Computed values

* platinum silicide PtSi2 (Pnnm, #58), substitutional Bi impurity at the Si site, 1 in 16: PET-OMat-S (machine-learned potential) substitution energy 1.0 eV
* As3Ga6PSb2 (C2, #5), substitutional Cd impurity at the Ga site (next to 2 As, 1 P and 1 Sb), 1 in 24: DFT (PBEsol) (remark: doubtful) substitution energy 0.8 eV
* tantalum niobium carbide TaNb5C3 (R3, #146), substitutional Mo impurity at the Ta site, 1 in 4: r2SCAN+SOC (remark: doubtful: it includes the strain energy of another functional's geometry) substitution energy 0.9 eV
* PdTl2 (I4/mcm), Li substituting for Pd, 1 in 8: BEEF-vdW (remark: doubtful: it includes the strain energy of another functional's geometry) substitution energy -0.1 eV
* NbS (P3m1), Sc substituting for Nb, 1 in 18: r2SCAN meta-GGA substitution energy -2.1 eV
* TiSn3S6Se2 (R-3m), Sb substituting for Se, 1 in 4: DFT (PBEsol) substitution energy 1.1 eV
* lithium lanthanum germanide LiLaGe2 (Pnma, #62), substitutional Si impurity at the Ge site (4-fold site), 1 in 16: r2SCAN meta-GGA substitution energy 0.2 eV
* Sc4HfRu intermetallic (P4/mmm, #123), substitutional W impurity at the Sc site (13-fold site), 1 in 16: MACE-MPA-0 (machine-learned potential) substitution energy 1.6 eV